Computed values

Formula  Symmetry  System  Theory  Remark  Result
cubic ZnSe  -  V_Zn-V_Zn associate, charge -2, atom: Se with 3 Zn at 2.38 to 2.41 Å, 2.3 Å from the defect  r2SCAN ΔSCF  such values missed their lab check, which had only other elements  core-level Se 3d binding-energy shift (relative to the perfect crystal) -1.42 eV; initial-state part of the Se 3d shift (relative to the perfect crystal) -1.44 eV; final-state (screening) part of the Se 3d shift (relative to the perfect crystal) 0.02 eV
F on O's site in amorphous In-Ga oxide (In:Ga = 1:1)  -  at an O site originally bonded to Ga at 1.88 Å, Ga at 1.90 Å, In at 2.18 Å, Fermi level at the conduction band minimum, against ½F2 and ½O2  r²SCAN  a learned potential made the glass; not checked against measurements; one site in one model; a lower form exists; may include the glass's own relaxation; it settled at another place or with other bonds  formation energy (charge +1) -1.05 eV
S_O near the a-HfO2/monolayer MoS2 interface  -  interface 2, depth 1.4 Å into a-HfO2, 4 hafnium neighbors  r2SCAN+rVV10  one site in one model; shallow levels aren't counted; includes a wider rearrangement of the stack  stable charge with the Fermi level at the VBM of monolayer MoS2 2 e; stable charge with the Fermi level at the CBM of monolayer MoS2 0.00 e
a single Cu adatom on Al(111) with Ru in a quarter of its top layer  -  -  transition-state theory on RPBE with r2SCAN+rVV10's prefactor  not checked against measurements; a lower site was missed; a lower site may have been missed; the adatom is metastable, as it's lower once it enters or rearranges the surface; the adatom is partly embedded, or the surface buckles under it; the added element's arrangement is assumed; the prefactor is assumed, and may be tenfold off; only a scale, as the barrier is under 3 kT  rate per path of exchange with a surface atom (25 °C) 5e+12 s⁻¹; rate per path of exchange with a surface atom (100 °C) 4.9e+12 s⁻¹; rate per path of exchange with a surface atom (250 °C) 4.9e+12 s⁻¹; rate per path of exchange with a surface atom (400 °C) 4.8e+12 s⁻¹
HfSiO4  I41/amd  F on O's site next to Si on Hf's site, charge 0, spin 1/2, about C1 symmetry, nucleus: O with 2 Si at 1.66 to 1.74 Å and 1 Hf at 2.35 Å, 1.74 Å from the atom with the most spin  HSE06  -  isotropic ¹⁷O hyperfine coupling a -78.3 MHz; axial ¹⁷O hyperfine coupling b (A∥ = a + 2b) -8.22 MHz; quadrupole coupling eQVzz/h of ¹⁷O -5.00 MHz; field-gradient asymmetry η 0.63; net spin on the atom (in its Voronoi cell) 0.053 electrons; net s spin on the atom (in its PAW sphere) 0.009 electrons
rutile SnO2  -  N_O-Sb_Sn associate, charge +1, spin 1/2, about Cs symmetry, nucleus: O with 1 Sb at 2.00 Å and 2 Sn at 2.12 Å, 2.85 Å from the atom with the most spin, mean of 2 alike  HSE06  -  isotropic ¹⁷O hyperfine coupling a -3.11 MHz; axial ¹⁷O hyperfine coupling b (A∥ = a + 2b) -3.36 MHz; quadrupole coupling eQVzz/h of ¹⁷O 6.91 MHz; field-gradient asymmetry η 0.56; net spin on the atom (in its Voronoi cell) 0.016 electrons; net s spin on the atom (in its PAW sphere) 0.001 electrons
zinc-blende ZnS  -  Al_Zn-V_Zn associate, charge -1, Cs symmetry, local vibrational mode: the highest of 5 found about its light atoms, mainly a stretch of S-Al  r²SCAN  the defect has a further local mode, which wasn't calculated  harmonic wavenumber 476 cm-1; harmonic wavenumber (64-site cell, one k-point) 478 cm-1; harmonic wavenumber (³⁴S in place of ³²S at an S 2.21 Å from the defect's Al) 472 cm-1
step Mo((CH3)3CN)2(N(CH3)2)2* ⟶ Mo((CH3)3CN)2(N(CH3)2)* + N(CH3)2* over Mo(321) bearing 9.0 × 10¹⁴ NH cm⁻²  -  1.67 nm² surface supercell  harmonic transition-state theory on rev-vdW-DF2  this method missed its lab check on clean surfaces' barriers; the layer rearranges into a higher form than its reference, and a lower one may exist; it may split as it lands; the search may have missed a lower arrangement of the layer; may be too fast, as any rise to the separated fragments isn't counted  log10 of the forward rate constant in s⁻¹ (200 °C) 9.8; log10 of the forward rate constant in s⁻¹ (300 °C) 10.4; log10 of the forward rate constant in s⁻¹ (400 °C) 10.8
CH3C(O)O + O → CH2C(O)O + OH reaction with all species adsorbed on Rh(100)  -  -  RPBE//rev-vdW-DF2  -  activation barrier from the separately adsorbed reactants 1.38 eV
AsH3 adsorption on the pristine TiN(111) slab with Ti termination  -  coverage 1.08 per nm², reacted: split into As (on Ti) and 3 × H (on Ti), 3 As-H bonds opened  rev-vdW-DF2  the same calculation in r2SCAN+rVV10 missed its lab check; other products may be lower  reactive adsorption energy from the gas (negative if exothermic) -7.03 eV
AlN cluster model Al(OH)F(H2O)-NHAl(OH)2(H2O) in the intermediate state of its Al–N bond-breaking reaction with HF in water  -  3 further explicit waters, etchant at 1 mol/L, a path on which the metal first binds the new group; at this point: with the bond whole and a new group other than water on the metal  B3LYP-D4/C-PCM  -  Al-N distance (bond to the leaving group) 2.011 Å
2H-MoTe2  #194  K_i  HSE06  a lower state may be missing; this method missed its lab check  highest stable charge 1 e; lowest stable charge 0.00 e
third TS in the aqueous-phase cleavage of the Si-N bond of Si(NH2)2(OH)-NHSiH3 (a cluster model of silicon nitride) by F⁻ ion  -  4 further explicit waters, etchant at 1 mol/L, associative path; at this point: Si-N breaks and H transfer  B3LYP-D4/C-PCM  -  Si-N distance (bond to the leaving group) 2.426 Å; magnitude of the imaginary frequency 142 cm-1
ordered Hf0.5Zr0.5O2  #7  N_O-Ti_Hf associate, polar orthorhombic phase, Hf and Zr in alternate (001) planes, charge 0, spin 1/2, on the O site with 2 Hf and 1 Zr at a mean 2.11 Å, about C1 symmetry, nucleus: O with 1 Hf at 2.05 Å, 1 Ti at 2.07 Å and 1 Zr at 2.16 Å, 2.62 Å from the atom with the most spin  r2SCAN on HSE06 geometries  this charge is never the stable one; in a test radical the isotropic part was over 25% off the all-electron value  isotropic ¹⁷O hyperfine coupling a -11.3 MHz; axial ¹⁷O hyperfine coupling b (A∥ = a + 2b) -7.50 MHz
TS of the protolysis Pt(CH2CHCH2)2(g) + HI(g) → Pt(CH2CHCH2)I(g) + CH3CHCH2(g)  -  elementary reaction 2 of 2 in the spin-singlet route  ωB97X-D3(BJ)  -  Pt-C distance (bond that the reaction breaks) 2.13 Å; Pt-C Mayer bond order (bond that the reaction breaks) 0.85; H-I distance (bond that the reaction breaks) 3.18 Å; H-I Mayer bond order (bond that the reaction breaks) 0.00; Pt-I distance (bond that the reaction forms) 2.61 Å; Pt-I Mayer bond order (bond that the reaction forms) 0.75
the reaction SiH2I2* → SiHI2* + H* on Ni-terminated δ-Ni2Si(100) (axes b < a < c) precovered with 13.4 Si per nm²  -  1.05 nm² cell  optB88-vdW//rev-vdW-DF2  the same calculation in rev-vdW-DF2 missed its lab check on clean surfaces' barriers; the surface itself rearranges  activation barrier from the adsorbed reactant 0.53 eV; reverse activation barrier from the separately adsorbed products 1.85 eV; energy of the transition state relative to the gas-phase reactant -0.21 eV
amorphous In-Zn-O with In:Zn = 1:5  -  sample 3, generated by quenching, no defect introduced  LAK ΔSCF on r2SCAN geometries  such values missed their lab check; a learned potential made the glass  change in the mean binding-energy difference O 1s less In 3d (relative to crystalline In2O3) -0.04 eV; change in the mean binding-energy difference O 1s less Zn 2p (relative to crystalline ZnO) -0.41 eV
one C atom on free-standing graphene with a C6-ring vacancy  -  -  r2SCAN+rVV10  r2SCAN+rVV10 missed the one such barrier measured; the atom falls into the opening, which then holds it; leaving the opening costs more; changing places with one of the sheet's atoms may be far easier  barrier to pass through the sheet from where it lands 0.00 eV
aminated monoclinic HfO2(001) with 3.8 × 10¹⁴ cm⁻² bridging NH2 and 3.8 × 10¹⁴ cm⁻² bridging OH  -  O atom (bonded to Ru, and to Hf of the surface) of intact adsorbed RuO4, adsorption density 0.95 nm⁻²  r2SCAN ΔSCF on r2SCAN+rVV10 geometries  its lab check passed, but had no case like this; the surface is metastable, as it has a lower form; less sure, as electrons probably drifted into a level that the hole pulls down  core-level O 1s binding energy (from the vacuum level of the adsorbate-free surface, calibrated to one measured line) 536.72 eV; core-level O 1s binding-energy shift (relative to the substrate's own line) 2.01 eV; final-state (screening) part of the O 1s shift (relative to the substrate's own line) -1.04 eV
bare TiSi2 (001) substrate (C54 phase)  -  N atom (bonded to 2 C and Zr) of intact adsorbed Zr(NMe2)4, adsorption density 0.64 nm⁻²  RPBE ΔSCF on r2SCAN+rVV10 geometries  its lab check passed, but had no case like this; the thin slab distorts; the surface is metastable, as it has a lower form; a bond of the surface opens; the hole is probably overscreened in this small cell; a charge-transfer final state, so the main line may lie higher  core-level N 1s binding energy (from the Fermi level, calibrated to one measured line) 398.20 eV
amorphous In-Ga-Zn oxide (In:Ga:Zn = 2:3:1)  -  Zn atom (bonded to 5 O at 1.96 to 2.24 Å), defect-free, quenched sample 7  r2SCAN with semicore states  such values missed their lab check; a learned potential made the glass  quadrupole coupling C_Q of ⁶⁷Zn 32.4 MHz
the first transition state in the aqueous cleavage of the Al-N bond of AlCl2(H2O)-NHAl(OH)2(H2O) (a cluster model of AlN) by H3PO4  -  3 further explicit waters, etchant at 1 mol/L, a path on which the metal first binds the new group; at this point: Al-O forms  ωB97M-V/SMD//B3LYP-D4  -  Al-N Wiberg bond order (bond to the leaving group) 0.50; intrinsic atomic orbital charge on the central Al 1.20 e; intrinsic atomic orbital charge on the leaving N -1.03 e; Al-O Wiberg bond order (forming bond) 0.14
amorphous Ga-Zn-O with Ga:Zn = 1:5  -  O atom (bonded to 1 Ga and 2 Zn; 2.43 Å from the defect) at an O vacancy (charge +2; the missing O was bonded to 4 Zn; nearest metals Zn at 2.0 Å, Zn at 2.2 Å, Zn at 2.6 Å, Zn at 2.9 Å and Zn at 3.3 Å)  r²SCAN  not checked against measurements; a learned potential made the glass; without the cell's charged background, about 0.2 eV higher per unit of positive charge; with the core hole its sign may differ  initial-state O 1s binding-energy shift (relative to its element's mean in the defect-free film) -0.03 eV; initial-state O 1s binding-energy shift (relative to the same atom without the defect) 0.60 eV
an O vacancy near the interface of Hf0.5Zr0.5O2/SiO2 on Si(001)  -  1.0 Å into the amorphous SiO2 from interface 4, the lower (001) face of Si against SiO2, at a site bonded to 2 Si, Fermi level at the VBM of Si, against O2 molecules  HSE06  one site in one model; not converged with the cell's size; not checked against measurements  formation energy (charge +2) 5.28 eV